First-principles data

Task: estimate the DFT (PBEsol) result for a neutral native Mn interstitial (Mn_i) in LaMnSi2 [Cmcm, no. 63] (32-atom cell).
Answer: greatest distance moved by any host atom 0.254 Å